MS-B86bl run on CsHgFCl2 (P21/m), (010) surface, 6.7 Å film (remark: doubtful: it includes the strain energy of another functional's geometry) finished: specific surface energy = -0.01 J/m^2
DFT (PBEsol) run on ZnAl3 (P4/mmm), (110) surface, 4.0 Å film finished: specific surface energy = 1.11 J/m^2
r2SCAN meta-GGA run on Cd2SnO4 (C2/m), (010) slab, 8.2 Å slab finished: specific surface energy = 1.10 J/m^2
PET-OMat-S (machine-learned potential) run on MoCoGe4 (Pmc21), (110) slab, 9.5 Å slab finished: specific surface energy = 1.00 J/m^2
DFT (PBEsol) run on B3PAsSb (Cm), (010) surface, 3.4 Å film finished: specific surface energy = 1.18 J/m^2
HSE06 hybrid DFT run on Pd2Ag5 (C2/c), (001) surface, 7.3 Å film (remark: doubtful: it includes the strain energy of another functional's geometry) finished: specific surface energy = 1.12 J/m^2
DFT (PBEsol) run on NiAu6Cu5 (Immm), (001) slab, 6.0 Å slab finished: specific surface energy = 1.46 J/m^2
DFT (PBEsol) run on Sr8Ag (I4/mmm), (100) slab, 13.7 Å slab finished: specific surface energy = 0.36 J/m^2
r2SCAN meta-GGA run on Y6Rh5Pd (Cmmm), (010) surface, 21.5 Å film finished: specific surface energy = 1.35 J/m^2
HSE06 hybrid DFT run on Zn2SiF8 (C2/m), (100) slab, 8.7 Å slab finished: specific surface energy = 0.50 J/m^2
DFT-LDA run on Ca3N2 (R-3c), (10-10) slab, 3.5 Å slab (remark: doubtful: it includes the strain energy of another functional's geometry) finished: specific surface energy = 0.98 J/m^2
HSE06 hybrid DFT run on LaAuO (R-3m), (11-20) slab, 10.1 Å slab finished: specific surface energy = 0.63 J/m^2
DFT (PBEsol) run on NaLi2CrO4 (I-42m), (100) surface, 12.5 Å film finished: specific surface energy = 0.64 J/m^2
DFT-LDA run on FrAgS (Cmcm), (010) slab, 13.7 Å slab (remark: doubtful: it includes the strain energy of another functional's geometry) finished: specific surface energy = 0.36 J/m^2
DFT (PBEsol) run on Zr2TaSiC4 (P3m1), (11-20) surface, 8.5 Å film finished: specific surface energy = 1.65 J/m^2
DFT (PBEsol) run on TiNb2Ru3 (P4/mmm), (110) surface, 4.3 Å film finished: specific surface energy = 2.41 J/m^2
PBEsol+D4 run on B1 NpS, (001) slab, 10.8 Å slab finished: specific surface energy = 1.56 J/m^2
r2SCAN+D4 run on CsAlSe2 (Ama2), (110) slab, 8.3 Å slab (remark: doubtful: it includes the strain energy of another functional's geometry) finished: specific surface energy = 0.47 J/m^2
DFT (PBEsol) run on Sc2NiIn (P4/mmm), (110) slab, 9.0 Å slab finished: specific surface energy = 1.25 J/m^2
BEEF-vdW run on Ir3Co (Imm2), (100) surface, 6.7 Å film (remark: doubtful: it includes the strain energy of another functional's geometry) finished: specific surface energy = 2.94 J/m^2
r2SCAN+D3(BJ) run on CdS (R3m), (11-20) slab, 10.3 Å slab finished: specific surface energy = 0.57 J/m^2
HSE06 hybrid DFT run on Ta4Rh5 (I4/mmm), (100) surface, 16.8 Å film (remark: doubtful: it includes the strain energy of another functional's geometry) finished: specific surface energy = 2.76 J/m^2
DFT (PBEsol) run on SmCuO2 (R-3m), (11-20) surface, 3.6 Å film finished: specific surface energy = 0.77 J/m^2
r2SCAN+SOC run on Ti2Sn (I4/mmm), (001) slab, 18.0 Å slab finished: specific surface energy = 2.75 J/m^2